Computed values

An In atom (bonded to 6 O; 3.95 Å from the defect) at an O vacancy (charge +2; the missing O was bonded to 3 Ga; nearest metals Ga at 2.5 Å, Ga at 2.6 Å, Ga at 2.8 Å, Zn at 3.5 Å and Ga at 3.6 Å) in amorphous In-Ga-Zn oxide (In:Ga:Zn = 1:2:1) was studied in HSE06 on r2SCAN geometries (remark: such values missed their lab check, which had only other elements; a learned potential made the glass; includes a lasting rearrangement of the glass), where its quadrupole coupling C_Q of ¹¹⁵In equals 210 MHz.
Ga/F co-doped CaTiO3 perovskite (1 Ga replacing Ti and 1 F replacing O per 8 f.u.) (zero-stress geometry in P1, lowest-energy atomic arrangement found, axes chosen so that a_pc ≤ b_pc ≤ c_pc) was studied in LDA (remark: not checked against measurements; functionals disagree on how polar it is; includes local shifts around the defects), where its mean polar displacement of Ti along a equals 0.009 Å, its mean polar displacement of Ti along b equals 0.001 Å and its mean polar displacement of Ti along c equals 0.028 Å.
the gas-phase reaction Mn(SiH3)(CO)5 → Mn(SiH3)(CO)4 + CO was studied in PBE0-D3(BJ), where its Mn-C distance to the leaving ligand in the reactant equals 1.829 Å, its total Wiberg-Mayer bond order to the leaving ligand equals 0.76, its relaxed force constant of the bond that breaks equals 277 N/m, its Bader charge on the leaving ligand in the reactant equals -0.17 e and its electronic dissociation energy to unrelaxed fragments equals 213 kJ/mol.
The reaction HF(g) → HF(surface, split or whole) on hydroxylated monoclinic HfO2(-111), with 2.3 terminal OH and 2.3 bridging OH per nm², after adsorbing 1.5 HF per nm² (1.31 nm² cell) was studied in r2SCAN+rVV10 (remark: not checked against measurements), where its mean reaction energy (from zero up to this coverage) equals -1.92 eV and its mean reaction energy (from 0.8 per nm² up to this coverage) equals -1.81 eV.
*Si3H8 + *Br → *SiH3SiH2SiH2 + *HBr over Si-terminated TiSi(210) (cell axes b < c < a) was studied in rev-vdW-DF2 (remark: this method missed its lab check; an adsorbate has partly split; a lower path, on which other bonds change too, may exist), where its activation barrier from the separately adsorbed reactants equals 1.53 eV.
Within r2SCAN ΔSCF on r2SCAN+rVV10 geometries, a C atom (in CO; bonded to O, and to O and Si of the surface) of reacted CO (inserted into a surface Si-O bond) on dehydrated amorphous SiO2 with strained, exposed Si sites and 1.4 free OH/nm² (surface concentration Γ = 0.69 nm⁻²) (remark: not checked against measurements; one small patch, and a learned potential made the glass; the surface is metastable, as it has a lower form; other products may be lower; less sure, as electrons probably drifted into a level that the hole pulls down) is found to have a core-level C 1s binding-energy shift (relative to C bonded to O in gaseous CO) of -1.91 eV and a final-state (screening) part of the C 1s shift (relative to C bonded to O in gaseous CO) of -3.16 eV.
The etch step (*Si)2(*SiH)SiH + H2O(g) → (*Si)2SiH(OH) + *SiH2 (H2O breaking the Si-Si dimer bond) on Si(100)-(2×1), with one H on each dimer atom (1.18 nm² cell) was studied in ωB97M-V//r2SCAN+rVV10 with a CCSD(T) cluster correction (remark: r2SCAN+rVV10 missed its lab check on barriers), where its activation barrier (from the adsorbed state) equals 1.55 eV, its transition-state energy (relative to the separated reactants) equals 1.30 eV, its reverse barrier equals 2.09 eV and its overall barrier (largest rise from any state to a later one) equals 1.55 eV.
Within CCSD(T)//ωB97X-D3(BJ), gaseous BH2(NMe3) (name: dihydrido(trimethylamine)boron) (remark: not checked against measurements) is found to have a vertical ionization energy of 5.69 eV and an adiabatic ionization energy of 5.13 eV.